DFT results

A15 V₃Co, substitutional Pt on the Co site, on 1 of 8 sublattice sites | BEEF-vdW | ΔE_sub -0.79 eV
β-GaS, substitutional Al on the S site, on 1 of 16 sublattice sites | BEEF-vdW (remark: doubtful: it includes the strain energy of another functional's geometry) | ΔE_sub 3.96 eV
chromium nitride (Cr₃N₂) [C2/m, #12], substitutional O on the N site (site 2 of 3), on 1 of 18 sublattice sites | r²SCAN+rVV10 (remark: doubtful: it includes the strain energy of another functional's geometry) | ΔE_sub -0.84 eV
scandium phosphide (Sc₇P₃) [P6₃mc, #186], substitutional W on the Sc site (site 1 of 3), on 1 of 28 sublattice sites | r2SCAN meta-GGA | ΔE_sub 1.00 eV
HgZnSeTe [P4̄m2, #115], substitutional Au on the Zn site (next to 4 Se), on 1 of 8 sublattice sites | DFT (PBEsol) | ΔE_sub 1.77 eV
LiNbO2 [P63/mmc], As substituting for O, 1 in 16 | r²SCAN+rVV10 | ΔE_sub 7.48 eV
intermetallic Ir₃Pt [P4/mmm, #123], substitutional Fe on the Pt site, on 1 of 8 sublattice sites | r²SCAN+rVV10 | ΔE_sub -0.65 eV
hexagonal GeSb₄Te₇ [P3̄m1, #164], substitutional Co on the Ge site, on 1 of 4 sublattice sites | DFT-LDA (remark: doubtful: it includes the strain energy of another functional's geometry) | ΔE_sub 1.79 eV